DFT results

Compound; Case; Functional; Remark; Result
wurtzite AlN; (0001) film at -2% biaxial strain; HSE06 on r2SCAN+rVV10 geometries; this method missed its lab check; theoretical band gap 6.02 eV
amorphous multicomponent oxide with In, Ga and Zn cations in a mole ratio of 1:1:4; "O atom (neighbours Ga at 1.80 Å (which has 4 O), Zn at 1.96 Å (4 O), In at 2.16 Å (5 O); 2.72 Å from the defect) at interstitial H (charge -1; as H on metal; nearest metals Zn at 1.6 Å, Zn at 1.9 Å, Zn at 2.6 Å, Zn at 2.8 Å and Zn at 2.9 Å)"; LAK on r2SCAN geometries; "such values missed their lab check; a learned potential made the glass; usually not the lowest form at this charge; includes a lasting rearrangement of the glass"; "quadrupole coupling C_Q of ¹⁷O 4.40 MHz; field-gradient asymmetry η 0.44"
the reaction MoBr4* → MoBr3* + Br* on Mo(110) precovered with 5.3 I per nm²; 1.12 nm² cell; harmonic transition-state theory on RPBE//rev-vdW-DF2; "the barrier may be too high, as the path starts above the reactants' lowest state; the layer rearranges into a higher form than its reference, and a lower one may exist; the barrier may be too low, as DFT didn't follow the whole path"; log10 of the reaction probability per collision from the gas (300 °C, if the layer doesn't block it) -13.7
amorphous indium-zinc oxide (5:1 In:Zn); "O atom (bonded to 3 In; 3.20 Å from the defect) at an O vacancy (charge 0; the missing O was bonded to 4 In; nearest metals In at 2.1 Å, In at 2.2 Å, In at 2.6 Å, In at 2.7 Å and Zn at 3.3 Å)"; DFT (r2SCAN); "such values missed their lab check; a learned potential made the glass; the structure isn't a minimum in HSE06"; "quadrupole coupling C_Q of ¹⁷O 5.85 MHz; field-gradient asymmetry η 0.24"
amorphous multicomponent oxide with In, Ga and Zn cations in a mole ratio of 5:1:3; "O atom (bonded to 2 In and 1 Ga; 2.54 Å from the defect) at an O vacancy (charge +2; the missing O was bonded to 3 In; nearest metals In at 2.1 Å, In at 2.4 Å, In at 2.5 Å, Ga at 3.1 Å and Zn at 3.5 Å)"; HSE06 on r2SCAN geometries; "such values missed their lab check; a learned potential made the glass"; quadrupole coupling C_Q of ¹⁷O 3.50 MHz
InGaZnO4 (amorphous); "O atom (bonded to 1 In and 2 Ga; 3.07 Å from the defect) at an O vacancy (charge +2; the missing O was bonded to 3 In and 1 Ga; nearest metals In at 2.1 Å, Ga at 2.3 Å, In at 2.5 Å, In at 3.0 Å and Ga at 3.3 Å)"; DFT (r2SCAN); "such values missed their lab check; a learned potential made the glass; includes a lasting rearrangement of the glass"; "quadrupole coupling C_Q of ¹⁷O 5.07 MHz; field-gradient asymmetry η 0.79"
sixth transition state in the aqueous cleavage of the Si-N bond of Si(NH2)3-N(SiH3)2 (a cluster model of silicon nitride) by H3PO4; "3 further explicit waters, etchant at 1 mol/L, associative path; at this point: Si-N breaks"; ωB97M-V/SMD//B3LYP-D4; -; "Si-N Wiberg bond order (bond to the leaving group) 0.16; intrinsic atomic orbital charge on the central Si 1.78 e; intrinsic atomic orbital charge on the leaving N -1.15 e"
adsorbed layer of P atoms on Pt(111); A = 1.29 nm²; rev-vdW-DF2; the surface itself rearranges; "work function (9.3 per nm²) 5.11 eV; mean Bader charge per adsorbate (9.3 per nm²) 0.32 e; work function (11.7 per nm²) 4.95 eV; mean Bader charge per adsorbate (11.7 per nm²) 0.24 e"